First-principles data

compound  space group  functional  remark  net magnetic moment μ [Bohr magnetons per atom]
triclinic Na<sub>8</sub>Ta<sub>2</sub>O<sub>9</sub>  P-1  PBE  -  0.00
triclinic Mg<sub>2</sub>B<sub>2</sub>O<sub>5</sub>  P-1  PBE  -  0.00
Pa2O3Cl4  C2/m  r²SCAN+rVV10  -  0.00
hexagonal HfMnSb  P6<sub>3</sub>/mmc  r2SCAN  -  1.01
rhombohedral MnSnF<sub>6</sub>  R-3  r²SCAN+U  -  0.00
ScNi4Be  P6/mmm  r2SCAN  -  0.00
cubic Cs<sub>2</sub>Pb<sub>2</sub>O<sub>3</sub>  I2<sub>1</sub>3  r²SCAN+rVV10  -  0.00
trigonal Ir<sub>3</sub>SBr<sub>7</sub>  P3m1  vdW-DF3-opt2  -  0.00
tetragonal K<sub>2</sub>Cd<sub>3</sub>Te<sub>4</sub>  P4<sub>2</sub>/nnm  r²SCAN+rVV10  -  0.00
LaPtAl2  Cmcm  PBE  -  0.00
rhombohedral ScCr<sub>2</sub>Be<sub>6</sub>  R-3m  r2SCAN  -  0.00
monoclinic NaYCl<sub>4</sub>  P2/c  r²SCAN+rVV10  -  0.00
tetragonal CuSi<sub>2</sub>BN<sub>4</sub>  I-42m  r2SCAN  -  0.00
K3BS3  P21/m  PBE  -  0.00
hexagonal Ba<sub>2</sub>TaMoO<sub>6</sub>  P-6m2  r2SCAN  -  0.00
TiAl3-type NbGa<sub>3</sub>  -  PBE  -  0.00
monoclinic ZnIn<sub>2</sub>Br<sub>4</sub>  P2<sub>1</sub>  PBE  -  0.00
SiP2  P-42m  r2SCAN  -  0.00
Mn3GaN  Pm-3m  r2SCAN  -  0.70
EuMg2As2  P-3m1  r2SCAN  the magnetic order is undecided  1.40
rhombohedral Rb<sub>3</sub>Au<sub>3</sub>PbSb  R3m  PBE  -  0.00
monoclinic Ca<sub>2</sub>P<sub>2</sub>Se<sub>6</sub>  P2<sub>1</sub>/c  r²SCAN+rVV10  -  0.00
Mg4ReN5  I4  r2SCAN  -  0.00
cubic Fe<sub>4</sub>N<sub>3</sub>  Pm-3m  r2SCAN  -  1.82
orthorhombic InSnCl<sub>3</sub>  Cmcm  r²SCAN+rVV10  -  0.00
tetragonal LaIr<sub>2</sub>B<sub>2</sub>  I4/mmm  r2SCAN  -  0.00
La8Mn3Fe4O24  R-3  r²SCAN+U  -  0.74
monoclinic LiAg<sub>3</sub>Te<sub>2</sub>  P2<sub>1</sub>  r²SCAN+rVV10  -  0.00
monoclinic PNH<sub>3</sub>Cl<sub>3</sub>  Cm  r²SCAN+D4  -  0.00
tetragonal CdB<sub>2</sub>S<sub>4</sub>  I-4  PBE  -  0.00
monoclinic P<sub>2</sub>Se<sub>3</sub>  C2  optB86b-vdW  -  0.00
monoclinic LiSc<sub>2</sub>Cl<sub>6</sub>  C2/c  r2SCAN  -  0.00